rev-vdW-DF2//r2SCAN+rVV10 predicts that the reaction Si2H6 → SiH2(SiH3)* + H* on buckled-dimer p(2×2) phase of the clean (100) face of silicon (1.18 nm² cell) (remark: r2SCAN+rVV10 missed its lab check on barriers; a lower path may exist) has an activation barrier from the adsorbed state of 0.18 eV and a saddle-point energy relative to the isolated reactants of -0.42 eV.